Simulation summary

Within DFT-r2SCAN, Mg3Pd2In2 (R-3m) is found to have a states at the Fermi level of 0.26 per eV per atom.